First-principles data

PrRhSi (space group P4/nmm), on the lattice of PrCoSi | PBEsol+U | DOS within ~0.2 eV of EF: 0.690 states/eV per atom | near-EF spin polarization: 46.94 % | maximum site-projected spin moment: 2.022 μB
ordered InSb0.2As0.8 (space group I4/mmm, No. 139), at 1 GPa | r2SCAN meta-GGA | atomic volume: 24 Å3/atom